crystal  symmetry  case  theory  position of the strongest infrared absorption line in the range 50 to 80 cm⁻¹ [cm^-1]  IR intensity of the strongest mode between 50 and 80 cm⁻¹ [km/mol per formula unit]  ΣI_IR/V (50–80 cm⁻¹) [km/mol per Å³]  fraction of the full-spectrum IR intensity in the strongest line between 50 and 80 cm⁻¹ [%]  highest zone-centre vibrational wavenumber excluding the longitudinal-optical (LO) shift [cm^-1]
orthorhombic K2SbO2(PO4)  Pnma  window: 50 80  r²SCAN  60  27  0.19  1  1212